Computed values

| Compound | Symmetry | System | Method | Mixing energy [meV/atom] | Interaction parameter [eV per shared site] | Density [g/cm³] | Volume above Vegard's law [%] |
|---|---|---|---|---|---|---|---|
| Sn₀.₅Ge₀.₅S | Pnma | substitutionally disordered alloy | r2SCAN+rVV10 | 6.7 | 0.054 | 4.63 | 0.6 |